| crystal | symmetry | system | method | mean density of states in a window of roughly ±0.4 eV centred on EF [states/eV per atom] |
|---|---|---|---|---|
| Hf3ZrN2 | C2/m | neutral H interstitial, 36-atom cell | r²SCAN | 0.575 |
| La3ZnO | Imma | - | HSE | 0.523 |
| Ti2RhSi2 | P4/mbm | As-for-Si substitution (AsSi), substituted fraction x = 1/12 | rev-vdW-DF2 | 0.587 |
| Ta3V2N5 | P-6m2 | O-for-N substitution (O_{N}) (site 1 of 3), substituted fraction x = 1/20 | WC | 0.133 |